r2SCAN+rVV10 gives the ligand transfer F* + SiH4 → H* + SiH3F, which hands H to a top Ga atom (originally bonded to 3 F and 2 O) on (010) surface of fluorinated β-Ga2O3, 11.6 F atoms/nm² (1.37 nm² cell) (remark: the surface is metastable, as it has a lower form) a H-Ga distance of the newly formed bond in the product of 1.52 Å.